Simulation summary

We ran r2SCAN+rVV10 on a surface Si atom (bonded to 3 Si, and to Cl of the adsorbate; 1.2 Å below the adsorbate-free surface's top heavy atom) beside reacted HfCl4 (split into Cl3Hf (on Si) and Cl (on Si)) on bare Si(111), with adatoms and rest atoms (2×2) (areal coverage of 0.65 per square nanometer) (remark: the real surface's full reconstruction is left out; other products may be lower) and found that its Si–Si bond length is 2.34 Å and its Si(surface)-Cl(adsorbate) bond distance is 2.09 Å.